Compound & Space group & System & Theory & Remark & Result \\
\hline
SrHfTeO₆ & P312, No. 149 & - & N12 & - & average volume per atom 14.5 A^3/atom \\
NaAgGa₂S₄ & I4̄2m, No. 121 & - & DFT (PBEsol) & - & average volume per atom 22.0 A^3/atom \\
TaO₂ & I4₁/a, No. 88 & +1.5% [110]/[001] shear strain & r2SCAN meta-GGA & - & softest optical mode frequency at q = 0 (negative if unstable) 54.48 cm⁻¹ \\
Hg3Zn4Te7 & R3m & -1.5% biaxial strain in the (0001) plane & MACE-MPA-0 (machine-learned potential) & - & strain energy per atom 3.774 meV/atom; average in-plane stress (tensile positive) -1.256 GPa \\
WNb₃Se₈ & P6̄m2, No. 187 & - & GFN1-xTB (tight binding) & without LO-TO splitting & ω_max(Γ) 296 cm⁻¹ \\
Al8Sn & I4/mmm & - & DFT (PBEsol) & - & D(E) averaged from about 0.2 eV below to about 0.2 eV above E_F 0.408 states/eV per atom \\
Ca₃Sc₂O₆ & I4/mmm, No. 139 & constrained to the Ca₃Al₂O₆ lattice & HSE06 hybrid DFT & doubtful & effective mass of electrons 1.16 m_0 \\
W2CoAg & Pmm2 & - & r²SCAN-L & - & D(E) averaged from about 0.2 eV below to about 0.2 eV above E_F 0.802 states/eV per atom; mean Fermi velocity ⟨v_F⟩ 3.275 10⁵ m/s \\
Li2TaO3 & Immm & - & DFT (PBEsol) & - & average volume per atom 9.1 A^3/atom \\
Ba₄SbTe₂I & Cmme, No. 67 & - & r2SCAN meta-GGA & - & average volume per atom 44.6 A^3/atom \\
Ti5RuFe4 & P4/mmm & - & DFT (PBEsol) & - & ΔE_f -0.52 eV/atom \\
Ca₂CdPBi & Cmc2₁, No. 36 & -2.25% axial strain in the [100] direction & HSE06 hybrid DFT & - & calculated energy band gap 0.64 eV \\
AgCu & R3̄m, No. 166 & -0.75% axial strain in the [0001] direction & SCAN+rVV10 & - & D(E) averaged from about 0.2 eV below to about 0.2 eV above E_F 0.271 states/eV per atom; mean Fermi velocity ⟨v_F⟩ 12.79 10⁵ m/s; strain energy per atom 0.683 meV/atom; applied uniaxial stress (σ > 0 for tension) -1.227 GPa \\
Ni₂Ag₂Cu₃Al₃ & Cm, No. 8 & - & PET-OMat-S (machine-learned potential) & without LO-TO splitting & ω_max(Γ) 324 cm⁻¹ \\
BaRu2SiP & I4mm & -3% uniaxial strain along [001], other dimensions held & DFT (PBEsol) & - & D(E) averaged from about 0.2 eV below to about 0.2 eV above E_F 0.376 states/eV per atom; strain energy per atom 4.147 meV/atom; applied uniaxial stress (σ > 0 for tension) -2.431 GPa \\
Fe₇Co & I4/mmm, No. 139 & - & SevenNet-0 (machine-learned potential) & - & average volume per atom 11.4 A^3/atom \\